Within PBEsol, the (10-11) surface of As2BaLi4 (R-3m) (11.4 Å film) is found to have an electron affinity χ of 2.08 eV.
Within r2SCAN+rVV10, Pb5STe4 (C2/m) is found to have a formation enthalpy of -0.52 eV/atom.
Within vdW-DF3-opt1, Ag2AlCuSc4 (R-3m) is found to have an electronic DOS in a window of about ±0.4 eV centered on the Fermi energy of 0.914 states/eV per atom.
Within HSEsol, a sheet of Sn2SSe3 (Pmn21) (2 layers) is found to have a theoretical minimum direct band gap of 1.515 eV.
Within r2SCAN+D3(BJ), Sr2PdTeO6 (C2/m) is found to have a static dielectric constant ε0 of 11.3.
Ca2Pd4InSn (P-3m1) was studied in HSE06, where its theoretical band gap Eg equals 0.00 eV.
AlScZr2 (P4/mmm) was studied in rev-vdW-DF2 (remark: doubtful: it includes the strain energy of another functional's geometry), where its formation enthalpy equals -0.30 eV/atom.
Within HSE06, Te substituting for Cu in Cu2ZnSnSe4 (I-42m) (1 in 8) (remark: doubtful: it includes the strain energy of another functional's geometry) is found to have a substitution energy of 2.91 eV.
Within PBEsol, In2Pd (Fm-3m) is found to have an electronic DOS in a window of about ±0.2 eV centered on the Fermi energy of 0.374 states/eV per atom, an average electron speed at the Fermi level of 11.70 10⁵ m/s, a G_VRH of 27.42 GPa, a modulus of elasticity (Hill average) of 74.76 GPa, a second-order elastic constant C11 of 125.0 GPa and a second-order elastic constant C12 of 74.21 GPa.
Within r2SCAN+SOC, Ge substituting for Ga (next to 5 Ga, 1 Sn and 6 Ti) in Ti4Ga5Sn (P4/m) (1 in 15) (remark: doubtful: it includes the strain energy of another functional's geometry) is found to have a substitution energy of 0.19 eV.
ordered W0.25Mo0.75Ru (P-6m2) was studied in HSE06, where its theoretical band gap Eg equals 0.00 eV.
Within HSE06, the As_S defect in uranium oxysulfide (P4/nmm) (1 in 8) is found to have a net magnetic moment of the simulation cell (spin only) of 15 μB and a max. atomic spin moment ms of 1.694 μB.
Within HSE06, the (110) surface of filled Re3B-type NPV3 (5.9 Å film) is found to have an electronic DOS in a window of about ±0.2 eV centered on the Fermi energy of 0.496 states/eV per atom.
Ca2Cu3O6Sr (C2/m) was studied in rev-vdW-DF2 (remark: doubtful: it includes the strain energy of another functional's geometry), where its formation enthalpy equals -1.96 eV/atom.
AgAl2Au2CuIn2Te8 (C2) was studied in PET-OMAD-S (machine-learned potential), where its transverse wave speed cT in a polycrystalline solid equals 1.605 km/s and its Debye temperature from elastic constants equals 171.9 K.
Within HSE06, Ca6SeTe5 (C2/m) (remark: doubtful) is found to have a CBM effective mass of 0.35 m₀.